Simulation summary

Calculations on an In atom (neighbours O at 2.10, 2.11, 2.17 and 2.41 Å; nearest metal Zn at 2.98 Å; 2.06 Å from the defect) with the most spin in its sphere at an O vacancy (charge +1; the missing O was bonded to 2 In and 1 Ga; nearest metals In at 2.1 Å, In at 2.2 Å, Ga at 3.0 Å, In at 3.2 Å and Ga at 3.5 Å) in glassy InGaZnO4 with HSE06 on r2SCAN geometries (remark: a learned potential made the glass; it may ionize in a larger cell; this form is never the stable one in HSE06) yield a l = 0 component of the spin population in the atom's PAW augmentation sphere of 0.172 electrons, a spin-up minus spin-down p occupancy of the atom's PAW sphere of 0.073 electrons and a d-projected spin population within the atomic PAW sphere of 0.001 electrons.